At the r2SCAN meta-GGA level, As(i) in MgZn7Se8 [F-43m, #216] (atomically ordered alloy) (remark: the guest may have taken a host atom's site) shows a Bader charge on As for defect charge state q = +3 of 0.57 e.